Calculated properties

| formula | case | method | first-shell O bond distance (max.) [Å] |
|---|---|---|---|
| R-Nb2O5 | +0.75% isotropic strain within the (100) plane | HSE06 | 2.170 |